DFT results

formula	space group	case	functional	remark	isotropic ¹⁹³Ir hyperfine coupling a [MHz]
alpha-quartz SiO2	P3221	Ir on Si's site, charge 0, spin 3/2, about C1 symmetry, nucleus: Ir with 4 O at 1.84 to 1.86 Å, part of the defect and with the most spin	DD-PBE0 on HSE06 geometries	transition-metal guests' couplings missed their lab check; much of the isotropic part may be the PAW potential's error; the PAW potential made test molecules' isotropic parts too large; the orbital term is left out, and may be large; the isotropic part lacks core polarization	-116